Simulation summary

formula & case & functional & remark & O K-edge σ$_{abs}$ at peak 1 of 3 [Mb] & O K-edge absorption cross section at the 2nd of 3 peaks [Mb] & O K-edge XANES peak cross-section (peak 3 of 3) [Mb] \\
\hline
gallium zinc oxide (amorphous, 2 Ga per 1 Zn) & O atom (neighbours Ga at 1.80 Å (which has 4 O), Ga at 1.87 Å (4 O), Ga at 2.07 Å (5 O)), defect-free quenched model 5 in its rearranged, lower-energy state, convolved with a 1 eV broadening function, energy axis calibrated on the observed ZnO peak & r2SCAN with a full core hole & not checked against measurements; a learned potential made the glass & 0.88 & 0.83 & 0.95 \\